Calculated properties

Calculations on platinum substituting for niobium in rhombohedral LN (space group R3c) with DFT-HSE06 (remark: this charge state isn't settled) yield a minimum Pt–O interatomic distance in charge state +4 of 1.91 Å, a Pt off-site displacement, q = +4 of 0.22 Å, a minimum Pt–O interatomic distance in charge state +3 of 1.92 Å, a Pt off-site displacement, q = +3 of 0.21 Å, a minimum Pt–O interatomic distance in charge state +2 of 1.91 Å and a Pt off-site displacement, q = +2 of 0.22 Å.